First-principles data

V(W)^× (8-fold site) in monoclinic W2As3 (space group C2/m, no. 12) (30-atom cell, As-rich) was studied in DFT-r2SCAN (remark: doubtful: it includes the strain energy of another functional's geometry), where its defect formation enthalpy ΔH_f equals 1.48 eV.